Simulation summary

According to r2SCAN, B2 RhGa (Pm-3m) (remark: without LO-TO splitting) has a highest zone-center phonon frequency of 190 cm-1.
According to PBEsol, tetragonal B2AsN (P-4m2, No. 115) (at p = 4 GPa) (remark: without LO-TO splitting) has a highest zone-center phonon frequency of 850 cm-1.